We ran r2SCAN+D4 on P4N4Cl8 (P-4) and found that its enthalpy of formation is -0.74 eV atom⁻¹. When P3N3Cl6 (Pnma) is measured, the formation enthalpy is -194.1 kcal/mol (relative to white phosphorus).